Calculated properties

Q: What does r2SCAN give for Ge7C (space group Cm) (remark: doubtful: it includes the strain energy of another functional's geometry)?
A: The ΔEf is 0.28 eV atom⁻¹.

Task: estimate the MACE-MPA-0 (machine-learned potential) result for AlInS3 (space group R3c).
Answer: ΔEf -0.74 eV atom⁻¹